PET-OMAD-S (machine-learned potential) gives Nb$_4$AsP$_3$ in C2, No. 5 (+0.5% biaxial strain in the (001) plane) a cell volume per atom of 16.1 Å3/atom.